Simulation summary

With rev-vdW-DF2, we obtain for the reaction MoHCp2* → MoH(Cp)* + (Cp)* on Mo(111) a magnitude of the imaginary vibrational wavenumber at the saddle point, slab kept rigid of 105 1/cm, a q_Bader(ads) at the TS of -1.43 e and a ZPE correction to the forward barrier of -0.09 eV.